Calculated properties

An O atom (bonded to 1 In, 1 Ga and 2 Zn; to 2 In and 2 Zn without the defect; 3.49 Å from the defect) at an O vacancy (charge 0; the missing O was bonded to 1 In, 1 Ga and 2 Zn; nearest metals Ga at 1.5 Å, Zn at 1.8 Å, In at 2.3 Å, Zn at 2.6 Å and Ga at 3.4 Å) in melt-quenched amorphous InGaZnO4 (quench rate 270 K/ps) was studied in HSE06 on r2SCAN geometries (remark: such values missed their lab check; a learned potential made the glass; the structure isn't a minimum in HSE06; includes a lasting rearrangement of the glass; the sign means little, as η is near 1), where its ¹⁷O QCC (C_Q) equals -1.90 MHz.